Simulation summary

When the reaction Hf(NMe2)4 → C8H23HfN4* + H* (by C-H scission; Hf(NMe2)4 = tetrakis(dimethylamido)hafnium) at a full inhibitor layer of pyridine (bound by pyridine → C5H4N* + ½ H2; 4.7 per nm²), less one molecule per cell, on clean tungsten (110) surface (supercell area of 1.48 nm²) is calculated with r2SCAN+rVV10 (remark: the inhibitors move aside, over an unknown barrier), the Bader net atomic charge of the reacting W at the saddle point is 0.24 e, the Bader net atomic charge of the reacting C at the saddle point is 0.30 e and the Bader net atomic charge of the reacting H at the saddle point is -0.27 e.